With RPBE ΔSCF on r2SCAN+rVV10 geometries, we obtain for a surface Ir atom (bonded to 9 Ir, and to F of the adsorbate; 1.3 Å below the adsorbate-free surface's top heavy atom) beside intact adsorbed CF3 on Ir(111) surface with a 1/4 ML (2×2) oxygen overlayer in fcc hollow sites (surface coverage 0.98 nm⁻²) (remark: its lab check passed, but had no case like this; a bond of the surface opens) a core-level Ir 4f7/2 binding energy (from the Fermi level, calibrated to one measured line) of 60.30 eV and a core-level Ir 4f7/2 binding-energy shift (relative to the substrate's own line) of -0.50 eV.